First-principles data

* La<sub>2</sub>LuZr<sub>3</sub>Ga<sub>4</sub> in C222: GGA-PBEsol Zr–neighbour distance averaged over the 8 closest atoms 2.953 Å
* ZrTiTe6 in Pm: r2SCAN+D3(BJ) Zr–neighbour distance averaged over the 8 closest atoms 3.005 Å, Ti–neighbour distance averaged over the 8 closest atoms 2.921 Å